First-principles data

Q: What does optB88-vdW//rev-vdW-DF2 give for the reaction OH* → H* + O* on Si-terminated PtSi(011) (axes b < a < c) (remark: not checked against measurements; the surface itself rearranges)?
A: The ΔEr (each adsorbed species calculated separately) is 0.32 eV.